Simulation summary

| Crystal | Space group | Functional | Result | expt. |
|---|---|---|---|---|
| Cu6Pd3Te5 | I4/mmm | vdW-DF-cx | mass per unit volume 8.60 g/cc; ΔE vs. competing phases 110 meV/atom; density of states at the Fermi level 0.46 per eV per atom | - |
| In2Ga3O7 | C2/m | r2SCAN | mass per unit volume 6.45 g/cc; ΔE vs. competing phases 52 meV/atom; cohesion energy 4.66 eV per atom | - |
| NaSnSi2As3 | P63 | r2SCAN | mass per unit volume 4.35 g/cc; ΔE vs. competing phases 173 meV/atom; cohesion energy 3.28 eV per atom | - |
| Ti4ON3 | Pm-3m | r2SCAN | mass per unit volume 5.44 g/cc; ΔE vs. competing phases 59 meV/atom; cohesion energy 6.59 eV per atom; density of states at the Fermi level 0.47 per eV per atom | - |
| BaSrSiO3(CN2) | R3c | r2SCAN | mass per unit volume 3.64 g/cc; ΔE vs. competing phases 14 meV/atom; cohesion energy 6.03 eV per atom | - |
| Hg3Te2I2 | I213 | r2SCAN+rVV10 | mass per unit volume 7.37 g/cc; ΔE vs. competing phases -46 meV/atom; cohesion energy 1.71 eV per atom | Hg3Te2I2 (monoclinic, C2/c): density 7.508 g/cm³ (calculated from X-ray cell) |
| KCuRh2O4 | P-3m1 | r2SCAN+U | mass per unit volume 6.34 g/cc; ΔE vs. competing phases 15 meV/atom | - |
| Tl2Ni2(SO4)3 langbeinite | - | r2SCAN+U | mass per unit volume 5.49 g/cc; ΔE vs. competing phases -4 meV/atom | - |
| RePt3 | R-3m | r2SCAN | mass per unit volume 21.26 g/cc; cohesion energy 6.23 eV per atom; density of states at the Fermi level 1.041 per eV per atom | - |
| Sr2CuNiO4 | Amm2 | r2SCAN+U | mass per unit volume 5.21 g/cc; ΔE vs. competing phases 92 meV/atom | - |
| TiPdPb | P-4 | r2SCAN | mass per unit volume 9.76 g/cc; ΔE vs. competing phases 29 meV/atom; cohesion energy 4.22 eV per atom | - |
| Cs2MgTiMo4O16 | P-1 | r2SCAN | mass per unit volume 3.60 g/cc; ΔE vs. competing phases -3 meV/atom; cohesion energy 5.59 eV per atom | - |
| YBi6Sb4As3 | R3 | r2SCAN+rVV10 | mass per unit volume 8.05 g/cc; ΔE vs. competing phases 116 meV/atom; cohesion energy 3.02 eV per atom | - |
| NbMoO4 | P-421m | r2SCAN+U | mass per unit volume 5.83 g/cc; ΔE vs. competing phases -51 meV/atom | - |
| Fe8NiPd3 | P4/mmm | r2SCAN | mass per unit volume 8.94 g/cc; ΔE vs. competing phases 65 meV/atom; cohesion energy 4.55 eV per atom; density of states at the Fermi level 0.97 per eV per atom | - |
| ScTi2 | P6/mmm | r2SCAN | mass per unit volume 4.00 g/cc; ΔE vs. competing phases 81 meV/atom; cohesion energy 4.38 eV per atom; density of states at the Fermi level 0.90 per eV per atom | - |
| MgCdZnAs2 | I41/acd | r2SCAN | mass per unit volume 5.06 g/cc; ΔE vs. competing phases 19 meV/atom; cohesion energy 2.39 eV per atom | - |
| Be4MoO7 | P63mc | r2SCAN | mass per unit volume 3.72 g/cc; ΔE vs. competing phases 58 meV/atom; cohesion energy 6.01 eV per atom | - |
| TlCu2TaTe4 | Ama2 | r2SCAN+rVV10 | mass per unit volume 7.21 g/cc; ΔE vs. competing phases 39 meV/atom; cohesion energy 3.90 eV per atom | - |
| Ni9O10 | P-1 | r2SCAN+U | mass per unit volume 6.39 g/cc; ΔE vs. competing phases 42 meV/atom | - |
| CsAg3Hg2SnAs4Te2Se10 | P1 | r2SCAN+rVV10 | mass per unit volume 5.75 g/cc; cohesion energy 2.86 eV per atom | - |
| TlSbO2 | Cc | r2SCAN | mass per unit volume 6.95 g/cc; ΔE vs. competing phases 32 meV/atom; cohesion energy 3.75 eV per atom | - |
| C7N | R3m | r2SCAN | mass per unit volume 2.31 g/cc; ΔE vs. competing phases 151 meV/atom; cohesion energy 7.11 eV per atom; density of states at the Fermi level 0.22 per eV per atom | - |
| CsRu(CN)3 | P4bm | r2SCAN+rVV10 | mass per unit volume 3.70 g/cc; ΔE vs. competing phases 31 meV/atom; cohesion energy 5.87 eV per atom | - |